According to r2SCAN+rVV10, the reaction O-H* + O-SiPh(OMe)2* → (O)2SiPh(OMe)* + MeOH (later ligand exchange; following O-H* + SiPh(OMe)3 → O-SiPh(OMe)2* + MeOH; the grafted Si is bonded to one O of the surface) on amorphous SiO2 with a surface OH concentration of 4.1 per nm² (1.45 nm² cell) (remark: one patch of a glass that a learned potential made) has a transition-state interatomic distance of the H–O bond made in the reaction of 1.10 Å, a transition-state interatomic distance of the Si–O bond made in the reaction of 2.20 Å, a TS bond length of the O–H bond that is cleaved of 1.33 Å, a TS bond length of the Si–O bond that is cleaved of 1.81 Å and a lower bound on the imaginary frequency of the transition state of 515 cm-1.